- anatase TiO2 (I41/amd), Ni on Ti's site, net spin 1 μB at charge +1 and 0 μB at charge 0: DD-r²SCAN (remark: the same atoms are lower as another defect; a lower electronic state was found; the host also self-traps holes; such values missed their lab check) vertical photoionization energy for hole emission from charge state +1 2.41 eV
- shorted MFM stack of RuAl(110)/o-Hf0.5Zr0.5O2(001) (Pca21)/RuAl(110), 8 cation planes thick, ordered alloy, CsCl-type RuAl strained to fit the film, abrupt single-domain model, polarization counted from cubic fluorite, with 1/2 O removed for each outermost cation at its top interface, polarized toward the top interface: TASK on r²SCAN+rVV10 geometries (remark: not checked against measurements) n-type Schottky barrier shift at the top interface with respect to the stoichiometric case -0.04 eV
- zinc-blende SiGe, cobalt substitutional on silicon, an ordered alloy, charge -2, spin 3/2, about Td symmetry, nucleus: Co with 4 Ge at 2.36 Å, part of the defect and with the most spin: hybrid DFT (HSE06) (remark: transition-metal guests' couplings missed their lab check; the orbital term is left out, and may be large) principal component of A(⁵⁹Co) with the smallest absolute value -62.2 MHz, cobalt-59 hyperfine coupling tensor eigenvalue with the second-largest absolute value -62.2 MHz, ⁵⁹Co principal hyperfine coupling constant of largest magnitude -62.2 MHz, core-polarisation part of A_iso(⁵⁹Co) -189 MHz
- threefold-coordinated Si atom (C_3≡Si•) near the interface of SiO2 on polar 4H-SiC faces, 0.8 Å into the 4H-SiC from interface 1, the Si face, (0001), of 4H-SiC against SiO2, total charge 0, reaction: Si-H + H′2 → Si-H′ + HH′: DFT (r2SCAN) (remark: one path at one site in one model; an end point may not be fully relaxed; the same calculation in HSE06 missed its lab check) transition-state energy E_TS referenced to the isolated neutral passivated dangling bond and H2(g) 2.78 eV
- isolated Co adatom on Cu(111) with 25% Mg in the top layer: RPBE (remark: the same calculation in r2SCAN+rVV10 missed its lab check on metal adatoms; the added element's arrangement is assumed) ΔE_ads from the free atom (negative = exothermic) -2.721 eV
- dissociation of adsorbed Ru(CH2CHCHCH2)(CO)3 to adsorbed Ru(CO)3 and CH2CHCHCH2 on the Ru(0001) surface with NH preadsorbed at a coverage of 7.5 nm⁻², surface cell area 1.59 nm²: optB88-vdW//rev-vdW-DF2 (remark: the same calculation in rev-vdW-DF2 missed its lab check on clean surfaces' barriers; the layer has a lower arrangement that the search missed; no saddle, and the path may rise further) peak energy of the proposed reaction pathway with respect to the gaseous reactant -1.69 eV
- Si(111) with every top Si atom bearing a single H, etch step OH(g) → OH (on its neighbour Si and a further Si), with the surface's Si-Si parted (the first reaction of OH• near the Si-Si back bond of (*Si)2Si(OH)2; once the site has reacted with 1 H2O), 1.15 nm² surface cell: r²SCAN+rVV10 (remark: not checked against measurements; its electronic state is in doubt) reaction energy relative to the separated reactants -1.81 eV
- monoclinic HfO2 (P21/c), Zr on Hf's site next to interstitial H, charge 0, spin 1/2, about C1 symmetry, nucleus: Zr with 7 O at 2.14 to 2.25 Å and 1 H at 2.34 Å, part of the defect and with the most spin: hybrid DFT (HSE06) (remark: hardly checked against measurements for such a metal; this charge is never the stable one; much of the isotropic part may be the PAW potential's error; the isotropic part is numerically unsure by about 3 MHz; the orbital term is left out, and may be large; the isotropic part lacks core polarization) ⁹¹Zr isotropic hyperfine coupling constant 83.1 MHz
- alpha-quartz SiO2 (P3221), C on Si's site next to interstitial Li, charge 0, spin 1/2, about C1 symmetry, nucleus: Si with 4 O at 1.60 to 1.66 Å, 2.69 Å from the atom with the most spin: DD-PBE0 on HSE06 geometries net spin within the atom's Voronoi cell 0.003 electrons
- TiI* → Ti* + I* on Al3Ti(110), Al termination, C precoverage 10.7 nm⁻², surface cell area 1.4 nm²: rev-vdW-DF2 (remark: this method missed its lab check on clean surfaces' barriers; the layer has a lower arrangement that the search missed; the surface itself rearranges; may include a further rebuilding of the surface) E_TS(covered) − E_TS(clean), both relative to the gas phase -2.84 eV
- amorphous In-Ga-Zn oxide (In:Ga:Zn = 2:1:1), O atom (bonded to 3 In and 1 Ga; 2.89 Å from the defect) at interstitial H (charge -1; as a hydroxyl; nearest metals Ga at 2.2 Å, Zn at 2.3 Å, In at 2.4 Å, In at 3.0 Å and In at 3.0 Å): DFT (r2SCAN) (remark: such values missed their lab check; a learned potential made the glass; it may ionize in a larger cell; metals trap two of the electrons, and in HSE06 such forms are almost never as stable as charge +1) ¹⁷O QCC (C_Q) -1.97 MHz, EFG asymmetry parameter η 0.62
- Hf0.5Zr0.5O2:Y,F (P21/c monoclinic) with 12.5% cation-site Y and 6.25% anion-site F, fully relaxed, single Hf14Zr14Y4O60F4 SQS: r²SCAN+rVV10 tr(ε^S)/3 (static, relative) 17.5, smallest eigenvalue of the static ε_r tensor at zero strain change 14.9, intermediate principal low-frequency dielectric constant at constant strain, ionic plus electronic 18.4, largest principal static ε_r at constant strain 19.3
- Si2Cl6 on Co/Si-terminated CoSi(100) + 0.6 iPr-dad/nm² precoverage, 1.56 nm² cell, iPr-dad: 1,4-diisopropyl-1,4-diazabutadiene: optB88-vdW//rev-vdW-DF2 (remark: the same calculation in rev-vdW-DF2 missed its lab check on clean surfaces; an adsorbed state may be short-lived; the clean surface's cell may differ in width) weakening of adsorption relative to the clean surface (positive if weaker) -0.03 eV
- gas-phase dissociative ionization e⁻ + In(OH)(Me-amd)2 → In(Me-amd)2 + OH⁺ + 2 e⁻, Me-amd: N,N'-dimethylacetamidinato: ωB97M-V//ωB97X-D3(BJ) (remark: not checked against measurements) 0 K thermochemical threshold energy 16.92 eV
- polar orthorhombic (Pca21) Hf0.5Zr0.5O2 with Lu on 6.25% of the cation sites and compensating vacancies on 1.56% of the O sites, (111) film at +2% biaxial strain, one quasi-random Hf15Zr15Lu2O63 cell, uniform polarization reversal with oxygen crossing the cation planes, through Pbcm: DFT (r2SCAN) (remark: the same calculation in r2SCAN+rVV10 missed its lab check; real films switch at far lower fields) homogeneous-switching coercive field from the path's steepest slope, forward 19.1 MV/cm, intrinsic coercive field for backward switching, from the steepest slope of the energy path 18.0 MV/cm
- Nb substituting for Hf in a stack of a-HfO2 and a-SiO2 between TiN(001) electrodes, with 1.7 extra O per nm², 2.6 Å from the electrode's outermost atomic layer at interface 1 with the amorphous HfO2, bonded to 1 N plus 6 O, 8.6×10¹³ cm⁻²: hybrid DFT (HSE06) (remark: one site in one model; only its sign was checked against measurements) shift in electron barrier height (positive if the EWF increases) 0.01 eV
- reaction Pt(CH3C(O)CHC(CH2)O)(acac)* → Pt(acac)* + CH3C(O)CHC(CH2)O* on Si-terminated PtSi(011) (axes b < a < c), acac: acetylacetonate: rev-vdW-DF2 (remark: this method missed its lab check) activation energy from the adsorbed reactant 0.36 eV
- HF2⁻-mediated Ge–Ge scission of Ge(SiH3)2(OH)-GeH3 (a cluster representing SiGe) in aqueous medium, 1 M etchant, +3 explicit H2O, direct reaction, no adduct formed: B3LYP-D4/C-PCM (remark: this method missed its lab check; ωB97M-V's barriers for Ge and SiGe are far above those from measured etch rates) free-energy increase ΔG at 25 °C between the two states identified by ωB97M-V as setting the barrier 134.5 kJ mol⁻¹
- Ti2CN (I41/amd), sodium diffusion via vacancies, ordered-alloy cell, substitutional defect at Ti as a complex with a Ti monovacancy: DFT (r2SCAN) (remark: this method missed its lab check) Q at fixed vacancy concentration 4.19 eV
- zinc blende GaN co-doped with 12.5% Li and 25% Hf on the cation sites, fully relaxed, single Ga30Hf12Li6N48 SQS: DFT (PBEsol) (remark: not checked against measurements) energy above the wurtzite phase 94.6 meV per formula unit
- interstitial oxygen near the SiO2-on-Si0.5Ge0.5(001) interface, Si0.5Ge0.5 strained to Si, 2.4 Å into the amorphous SiO2 from interface 1, bonded to 2 Si at charge 0, bonded to 2 Si at charge -2, Fermi level at the VBM of Si0.5Ge0.5, against O2 molecules: hybrid DFT (HSE06) (remark: one site in one model; the defect moves or rebonds away from this site; not checked against measurements) E^f (q = 0) 1.31 eV
- bare h-La2O3(0001), Ru atom (bonded to 4 O, and to O of the surface) of intact adsorbed RuO4, coverage = 0.83/nm2: r²SCAN on r²SCAN+rVV10 geometries (remark: a little less sure, as it converged slowly) net Bader charge of the core-ionized ruthenium atom, core-hole charge included 1.68 e, number of electrons gained by the adsorbate on core-hole formation from Bader analysis, which overestimates the charge transfer 0.78
- film of HfO2 on SiO2-covered Si(001), O atom (bonded to 2 Si at 1.64 to 1.68 Å with an angle of 140°; 5.8 Å from the defect's centre; 0.1 Å into the Si from the Si/SiO2 interface at the channel's upper face) at interstitial H (charge -1; 1.4 Å into the amorphous SiO2 from the Si/SiO2 interface at the channel's upper face) in a stack: hybrid DFT (HSE06) (remark: one small model of the interface) ground-state intrinsic atomic orbital charge q_IAO of O -0.89 e
- Cl on O's site in amorphous InGaZnO4 (cooled at 270 K/ps), at an O site originally bonded to Ga at 1.84 Å, Zn at 2.05 Å, In at 2.14 Å, Zn at 2.18 Å: hybrid DFT (HSE06) (remark: a learned potential made the glass; not checked against measurements; one site in one model; one of its charges may have a lower form; includes a lasting rearrangement of the glass) (+1/-1) CTL below the CBM -0.68 eV
- GaAl3P4 (P-43m), interstitial As, an ordered alloy: DFT (r2SCAN) (remark: the guest may have taken a host atom's site) nearest-neighbor As-P distance (charge state +4) 2.37 Å
- monoclinic zirconia, pair made of a germanium substitutional on zirconium and a strontium substitutional on zirconium, lowest-energy configuration for each charge state: DD-r²SCAN (remark: the pair may not be bound; not checked against measurements) relaxation volume at charge -4, Fermi level at the top of the valence band 27.1 Å3, relaxation volume in charge state -4 with the Fermi level at the conduction band minimum 25.9 Å3, ∂E^f/∂ε_biax, (001) plane, tensile ε > 0, q = -4, E_F = VBM -520 meV/%, dE_f/dε (uniaxial stress ∥ [100], tensile ε > 0, q = -4, E_F = E_VBM) -296 meV/%
- the Σ5 (210)[001] symmetric tilt grain boundary in fcc Ir, pulled along its normal at 0 K with the lateral lattice held, 30-site bicrystal 3.9 Å across at its narrowest with boundaries 13 Å apart, 450 eV cutoff, strain counted from the clean bicrystal's length, tension positive: RPBE (remark: not fully relaxed; a rearranged structure's, as it has already given way in part) σ_n at ε = 18.75% 12.2 GPa, σ_n at ε = 19.5% 14.9 GPa, σ_n at ε = 21% 18.6 GPa
- amorphous 4:1:1 indium-gallium-zinc oxide, Zn atom (with a share of the trapped electrons; neighbours O at 1.93, 1.94 and 2.15 Å; nearest metal In at 2.64 Å; 1.76 Å from the defect) at an O vacancy with one H 3.6 Å away (charge -1; as H on metal; the missing O was bonded to 2 In, 1 Ga and 1 Zn; the metals nearest to the vacant site are Zn at 1.8 Å, In at 1.8 Å, Zn at 2.5 Å, In at 2.7 Å and In at 3.5 Å): HSE06 ΔSCF on r²SCAN geometries (remark: not checked against measurements; a learned potential made the glass; it may ionize in a larger cell; metals trap two of the electrons, and in HSE06 such forms are almost never as stable as charge +1; without the cell's charged background, about 0.2 eV higher per unit of positive charge) Zn 2p core-level shift (CLS) from the mean Zn binding energy in the pristine film -0.26 eV
- alpha-alumina (R-3c), pair made of a carbon substitutional on aluminum and a gallium substitutional on aluminum, charge +2, C1 symmetry, local vibrational mode: the 3rd highest of 3, mostly of atoms other than the defect's C: HSE06 at r²SCAN's lattice (remark: its lab check passed, but had no case like this) harmonic vibrational wavenumber 1078 cm^-1
- amorphous GaZnO_x (Ga/Zn = 2/1), O atom (bonded to 3 Ga and 1 Zn; 3.71 Å from the defect) at an O vacancy with one H 3.5 Å away (charge -1; as H on metal; the missing O was bonded to 2 Ga and 1 Zn; the metals nearest to the vacant site are Ga at 1.3 Å, Ga at 1.8 Å, Zn at 2.1 Å, Ga at 3.2 Å and Ga at 3.5 Å): DFT (r2SCAN) (remark: such values missed their lab check; a learned potential made the glass; metals trap two of the electrons) ¹⁷O QCC (C_Q) 3.40 MHz, EFG asymmetry parameter η 0.66
- vacancy-mediated diffusion of substitutional Mn paired with a vacancy on the Al sublattice along the Σ3 (111)[1-10] symmetric tilt boundary of CsCl-type RhAl: DFT (PBEsol) (remark: not checked against measurements) energy change on moving the defect from bulk RhAl to the boundary (negative if energetically favourable) -1.00 eV
- clean GaP(110), reaction As (adatom) + P (top layer) → As (top layer) + P (adatom) (incorporation of an adatom), 1.25 nm² cell: r²SCAN+rVV10 mean length of the As atom's bonds to the host (as an adatom) 2.66 Å, mean length of the As atom's bonds to the host (in the top layer) 2.43 Å